DFT results

Calculations on epsilon-tellurium tetraiodide (+2.25% uniaxial strain along [001], other dimensions held) with PBE0@PBE yield a theoretical smallest direct gap of 3.156 eV.

Calculations on orthorhombic Sn$_{3}$Ge$_{4}$Si$_{3}$ (space group Imm2) with HSE06 yield a theoretical smallest direct gap of 0.765 eV.

Calculations on La7YO12 (space group Pm) (at 3 GPa) with LDA yield a theoretical smallest direct gap of 2.561 eV.

With r2SCAN, we obtain for ScZn3AlO6 (space group R3m) (at 1.5 GPa) a theoretical smallest direct gap of 2.618 eV.